DFT-PBEsol gives Al2GaN3 [No. 139] (-1.5% biaxial strain in the (100) plane) a lattice constant c of 12.16 Å, a density of 5.409 g/cm³, a mean distance to the nearest neighbour of 2.005 Å, a shortest distance from Ga to its first shell of neighbours of 2.045 Å, a longest distance from Ga to its first shell of neighbours of 2.059 Å and a strain normal to the (100) plane of 0.555 %.